First-principles data

- α-MoB2 [P6/mmm], Zr substituting for Mo, 25% Zr: DFT (r2SCAN) a 3.050 angstrom, cell parameter along the c axis 3.382 angstrom, average distance from the dopant site to its 12 nearest neighbors 2.451 angstrom, ΔV/V (per-atom volumes) 4.007 %
- triclinic rubidium hydrogen selenate (RbHSeO₄) [P1, no. 1], F(O) defect (site 5 of 12), 4.17% F-doped: hybrid DFT (HSE06) a 4.684 angstrom, lattice parameter b 7.810 angstrom, cell parameter along the c axis 10.88 angstrom, ⟨dNN⟩ at the dopant site 0.993 angstrom, ΔV/V (per-atom volumes) 1.335 %
- ScZrIn, (100) film, about 8 Å thick: DFT (PBEsol) a 3.288 angstrom, lattice parameter b 12.28 angstrom, mean distance to the closest neighbouring atom 3.021 angstrom, distance between the outermost atomic planes 6.685 angstrom
- Zn3Al2Se6 [R3], Sn substituting for Al (site 1 of 2), 1 in 8: DFT (r2SCAN) a 6.908 angstrom, cell parameter along the c axis 19.36 angstrom, average distance from the dopant site to its 4 nearest neighbors 2.713 angstrom, ΔV/V (per-atom volumes) 1.254 %